First-principles data

| crystal | case | theory | remark | result |
|---|---|---|---|---|
| pair of neutral Nb and Cd atoms in vacuum | lowest-energy state found, separate α and β spatial orbitals | scalar-relativistic Hartree-Fock | unlike r2SCAN's | net number of unpaired spins (0.3 Å apart) 3; net number of unpaired spins (0.45 Å apart) 5; net number of unpaired spins (0.6 Å apart) 5; net number of unpaired spins (0.7 Å apart) 5; net number of unpaired spins (0.9 Å apart) 5; net number of unpaired spins (1 Å apart) 5 |
| Pca2₁ ZrO2 with 6.25% Gd on cation sites, compensated by vacancies on 1.56% of O sites | Zr30Gd2O63 SQS (one configuration), (111) film strained biaxially by +1%, collective polarization reversal, anions crossing the cation planes, Pbcm-mediated | r2SCAN+rVV10 | not checked against measurements | switching barrier 151.6 meV per formula unit; energy of the reversed state relative to the start, with the dopants left in place 8.6 meV per formula unit; spontaneous polarization (half the charge switched along c) 68.9 μC/cm²; spontaneous polarization (normal to the film) 39.6 μC/cm² |
| gas-phase negative ion formation via e⁻ + WH2F3 → WH2F2⁻ + F | - | r2SCAN-D4//ωB97X-D3(BJ) | not checked against measurements; a ground state's spin is unsure | thermochemical threshold energy at 0 K 4.06 eV |
| Pca2₁ Hf0.5Zr0.5O2 with 6.25% Sc on cation sites, compensated by vacancies on 1.56% of O sites | Hf15Zr15Sc2O63 SQS (one configuration), (111) film strained biaxially by +3%, collective polarization reversal, anions crossing the cation planes, Pbcm-mediated | HSE06 on r2SCAN+rVV10 geometries | not checked against measurements | switching barrier 194.4 meV per formula unit |